Calculated properties

solid Cu(C10H19N2)2 (C10H19N2 has SMILES C[N-]C(C)=CC(C)=NCC(C)C), molecular crystal, space group C2/c, 2 formula units per primitive cell | rev-vdW-DF2 | density: 1.239 g/cm³ | lattice constant along the unique axis: 8.249 Å
P21/c monoclinic phase of ZrO2 with Ba dopants at 3.12% of cation sites and charge-neutralizing O vacancies at 1.56% of sites, clamped to the polar phase's (111) plane at +3% biaxial strain, in its own lowest orientation, one quasi-random Zr31BaO63 cell | r2SCAN+rVV10 | density: 5.942 g/cm³ | effective polar phonon frequency: 329 cm-1
Ti-doped m-HfO2 (P21/c), 6.25 cat% Ti, clamped to the polar phase's (111) plane at +3% biaxial strain, in its own lowest orientation, one quasi-random Hf30Ti2O64 cell | r2SCAN+rVV10 | density: 10.092 g/cm³ | effective polar phonon frequency: 328 cm-1
solid Rh(C15H21Si) (C15H21Si has SMILES CC1=C(C)C(C[Si](C)(C)c2ccc[cH-]2)=C1C), molecular crystal, space group P-1, 4 formula units per primitive cell, hypothetical packing copied from the Co analogue | rev-vdW-DF2 | density: 1.517 g/cm³
solid Ga(C12H22N3)H2 (C12H22N3 has SMILES CN(C)Cc1ccc(CNC(C)(C)C)[n-]1), molecular crystal, space group C2/c, 4 formula units per primitive cell, hypothetical packing copied from the Al analogue | rev-vdW-DF2 | density: 1.331 g/cm³ | lattice constant along the unique axis: 6.471 Å
solid Li8(OtBu)8, molecular crystal, space group I-4, 1 formula unit per primitive cell | rev-vdW-DF2 (remark: the crystal's structure is less sure, from a coarse mesh) | density: 1.036 g/cm³ | lattice constant a: 12.798 Å | lattice constant c: 12.531 Å | lowest optical phonon wavenumber at Γ: 39 cm-1
P21/c monoclinic phase of HfO2 with Al dopants on 3.12% of cation sites and Nb co-dopants on 3.12%, stress-free, one quasi-random Hf30AlNbO64 cell | r2SCAN+rVV10 | density: 9.912 g/cm³ | effective polar phonon frequency: 344 cm-1
tetragonal (P42/nmc) ZrO2:Mg with Mg at a cation-site fraction of 3.12% and compensating V_O at an O-site fraction of 1.56%, clamped to the polar phase's (111) plane at 0% biaxial strain, in its own lowest orientation, one quasi-random Zr31MgO63 cell | r2SCAN+rVV10 | density: 5.972 g/cm³ | effective polar phonon frequency: 212 cm-1
polar Pca2₁ phase of ZrO2 with 6.25 cat.% La and 6.25 cat.% Ta, (001) film at +2% biaxial strain, one quasi-random Zr28La2Ta2O64 cell | r2SCAN+rVV10 | density: 6.171 g/cm³ | effective polar phonon frequency: 266 cm-1
hydrogenated amorphous silicon, with 10% H | r2SCAN+rVV10 (remark: a learned potential made the glass) | density: 2.16 g/cm³
Si:Hf0.5Zr0.5O2, monoclinic P21/c, with Si on 6.25% of cation sites and uncompensated V_O on 1.56% of O sites, stress-free, one quasi-random Hf15Zr15Si2O63 cell | r2SCAN+rVV10 | density: 7.707 g/cm³ | effective polar phonon frequency: 349 cm-1
tungsten carbide (No. 187), S randomly substituted for C, 2.9 per 100 lattice sites, or 6% of the C sites | GGA-PBEsol | density: 15.6 g/cm³ | volume change from the perfect crystal with as many sites (uncertain by 0.5 points or more): 2.0 %
solid Ga(py)Cl2H, molecular crystal, space group P-1, 4 formula units per primitive cell | rev-vdW-DF2 | density: 1.872 g/cm³
solid Ru(C10H14)(acac)2 (C10H14 has SMILES CC1=CCC2C=CCC1C2), molecular crystal, space group P21/c, 4 formula units per primitive cell | rev-vdW-DF2 | density: 1.559 g/cm³ | lattice constant along the unique axis: 14.884 Å
polar orthorhombic (Pca2_1) HfO2, Y on 12.5% of cation sites, Si on 6.25% of cation sites, compensating O vacancies on 3.12% of O sites, stress-free, one quasi-random Hf26Y4Si2O62 cell | r2SCAN+rVV10 (remark: the polar phase is strongly distorted) | density: 9.260 g/cm³ | effective polar phonon frequency: 262 cm-1
molybdenum disilicide (No. 139), disorder due to antisite defects, long-range order parameter 0.76, where 1 is ordered and 0 random | GGA-PBEsol | density: 6.14 g/cm³ | volume change from the perfect crystal with as many sites (uncertain by 0.5 points or more): 3.4 %
oxygen-deficient tetragonal HfO2 (P42/nmc), 3.12% of O sites vacant with no charge compensation, clamped to the polar phase's (111) plane at -2% biaxial strain, in its own lowest orientation, Hf32O62 cell | r2SCAN+rVV10 (remark: the tetragonal cell is distorted, and is tetragonal only on average) | density: 10.322 g/cm³ | effective polar phonon frequency: 294 cm-1
wurtzite AlN with Zn on 16.7% of the cation sites and Zr on 16.7% of the cation sites, (0001) film at +2% biaxial strain, one quasi-random Al32Zn8Zr8N48 cell | r2SCAN+rVV10 | density: 4.161 g/cm³ | effective polar phonon frequency (perpendicular to c): 559 cm-1 | effective polar phonon frequency (along c): 441 cm-1
tetragonal P42/nmc ZrO2 with Ce substituting 9.38% of the cations, stress-free, one quasi-random Zr29Ce3O64 cell | r2SCAN+rVV10 | density: 6.212 g/cm³ | effective polar phonon frequency: 218 cm-1
polar Pca2₁ phase of ZrO2 with 6.25 cat.% Al and 6.25 cat.% Ta, (001) film at 0% biaxial strain, one quasi-random Zr28Al2Ta2O64 cell | r2SCAN+rVV10 | density: 6.196 g/cm³ | effective polar phonon frequency: 300 cm-1
monoclinic (P21/c) HfO2 with Sr on 3.12% of the cation sites and compensating vacancies on 1.56% of the O sites, clamped to the polar phase's (111) plane at 0% biaxial strain, in its own lowest orientation, one quasi-random Hf31SrO63 cell | r2SCAN+rVV10 (remark: the monoclinic phase is strongly distorted) | density: 9.800 g/cm³ | effective polar phonon frequency: 264 cm-1
polar orthorhombic (Pca21) Hf0.5Zr0.5O2 with Mg on 3.12% of the cation sites and compensating vacancies on 1.56% of the O sites, (111) film at -2% biaxial strain, one quasi-random Zr16Hf15MgO63 cell | r2SCAN+rVV10 | density: 8.179 g/cm³ | effective polar phonon frequency: 317 cm-1
polar orthorhombic (Pca21) HfO2 with Gd on 6.25% of the cation sites and compensating vacancies on 1.56% of the O sites, (001) film at +3% biaxial strain, one quasi-random Hf30Gd2O63 cell | r2SCAN+rVV10 | density: 9.886 g/cm³ | effective polar phonon frequency: 264 cm-1
palladium silicide (No. 189), Pd lattice sites left vacant at random, 3.2 per 100 lattice sites, or 5% of the Pd sites | GGA-PBEsol | density: 9.34 g/cm³ | volume change from the perfect crystal with as many sites (uncertain by 0.5 points or more): -1.4 %